Computed values

Formula	Space group	Theory	Elastic shear modulus [GPa]	Young's modulus (Y) [GPa]
Sc2MgO	R-3m	r2SCAN	42	107